Simulation summary

Formula & Symmetry & Case & Functional & Result \\
\hline
CsY2CuSe4 & Cmcm, #63 & (131) surface plane & r2SCAN+rVV10 & E_surf 0.6 J m⁻² \\
HfNiSi & Pnma, #62 & - & r²SCAN & shear elastic modulus 115 GPa; modulus of elasticity in tension 286 GPa \\